First-principles data

[r²SCAN] CaGe3Ni5 (space group P4/mbm, no. 127): number of 3d electrons per nickel atom in filled states = 8.9, occupied Ni 3d band centre relative to EF = -2.08 eV, number of 4s electrons per germanium atom in filled states = 1.5, occupied Ge 4s band centre relative to EF = -9.50 eV, number of 4p electrons per germanium atom in filled states = 3.3, occupied Ge 4p band centre relative to EF = -3.87 eV
[r²SCAN] Ga4Pd5Y2 (space group Fmmm, no. 69): bulk resistivity times mean free path along the axis where the product is largest = 22.2 ×10⁻¹⁶ Ω m²